According to BEEF-vdW, Ti3GeN2 in P63/mmc has a near-Fermi-level density of states (DOS, window half-width ≈ 0.4 eV) of 0.471 states/eV per atom.

According to PBEsol, RhGaSb in F4̄3m has a near-Fermi-level density of states (DOS, window half-width ≈ 0.4 eV) of 0.396 states/eV per atom.

At the optB88-vdW level, HfTiNi₂Ge₄ in P4mm shows a near-Fermi-level density of states (DOS, window half-width ≈ 0.4 eV) of 0.666 states/eV per atom.

According to BEEF-vdW, aluminum-site tin in TiTa₂AlC₂ in P6₃/mmc (substituted fraction x = 1/8) has a near-Fermi-level density of states (DOS, window half-width ≈ 0.4 eV) of 0.295 states/eV per atom.

At the PBEsol level, a neutral strontium-site vacancy in Sr₂PtZn₃Ga₄ in P4̄m2 (30-atom supercell) shows a near-Fermi-level density of states (DOS, window half-width ≈ 0.4 eV) of 0.438 states/eV per atom.

According to optB86b-vdW, a neutral niobium-site vacancy (site 1 of 2) in SnHfNb₂S₈ in P2/m (24-atom supercell) (remark: doubtful: the cell, or its vacuum, may be too small for this result) has a near-Fermi-level density of states (DOS, window half-width ≈ 0.4 eV) of 0.470 states/eV per atom.

At the PBEsol level, zirconium-site tantalum (site 1 of 2) in HfZr₄C₅ in C2/m (substituted fraction x = 1/12) shows a near-Fermi-level density of states (DOS, window half-width ≈ 0.4 eV) of 0.166 states/eV per atom.

At the PBEsol level, lanthanum-site calcium in La₄Sn₃ in I4̄3d (Ca doping level: 12.5%) shows a near-Fermi-level density of states (DOS, window half-width ≈ 0.4 eV) of 0.752 states/eV per atom.

At the r²SCAN level, CuGa5O8 in F-43m shows a near-Fermi-level density of states (DOS, window half-width ≈ 0.4 eV) of 0.460 states/eV per atom, a spin polarisation in the vicinity of the Fermi level of -14.81 % and a largest atomic spin magnetic moment of 0.080 μB.

At the r²SCAN level, a neutral hydrogen interstitial in WSi₂C₃ in P3m1 (24-atom supercell) shows a near-Fermi-level density of states (DOS, window half-width ≈ 0.4 eV) of 0.259 states/eV per atom.

At the r²SCAN+SOC level, a neutral scandium-on-rhodium antisite defect (4-fold site) in Sc₂Rh₅CuB₂ in P4/mbm (40-atom supercell) shows a near-Fermi-level density of states (DOS, window half-width ≈ 0.4 eV) of 0.441 states/eV per atom.

According to PBEsol, LaPdIn4Ga2 in P4/mmm has a near-Fermi-level density of states (DOS, window half-width ≈ 0.4 eV) of 0.315 states/eV per atom.